Formula & Space group & System & Theory & Remark & Result \\
\hline
hexagonal GaTa₂C & #194 & at a pressure of 15 GPa & DFT (r2SCAN) & - & volume 13 Å³/atom \\
Ni3ZnAg2Cu9 & Cm & - & DFT (r2SCAN) & - & volume 12 Å³/atom \\
trigonal SnPb₃Cd₂S₆ & #156 & - & PET-OMAD-S (machine-learned potential) & without LO-TO splitting & top optical phonon 238 cm-1 \\
rhombohedral Mg₂Cd₅Te₇ & #160 & - & DFT (PBEsol) & - & energy of formation -0.5 eV/atom \\